Calculated properties

Calculations on a C atom (in C5H7O2; bonded to O and 2 C; one of 2 alike) of reacted acetylacetone (enol) (split into C5H7O2 (on Si) and H (on N)) on bare (10-10) face of beta-Si3N4 (θ = 0.76 nm⁻²) with r²SCAN ΔSCF on r²SCAN+rVV10 geometries (remark: not checked against measurements; other products may be lower; less sure, as electrons probably drifted into a level that the hole pulls down) yield a core-level C 1s binding-energy shift (relative to C bonded to O and 2 C in gaseous Hacac, C-O 1.25 Å, C-C 1.43 to 1.50 Å) of -0.46 eV and a final-state (screening) part of the C 1s shift (relative to C bonded to O and 2 C in gaseous Hacac, C-O 1.25 Å, C-C 1.43 to 1.50 Å) of -3.15 eV.
With DFT-LDA, we obtain for wurtzite-type GaN with chromium substituted on 4.17% of the cation sites (fully relaxed, single Ga46Cr2N48 SQS) (remark: not checked against measurements) a lattice constant a of 3.156 Å and a lattice constant c of 5.137 Å.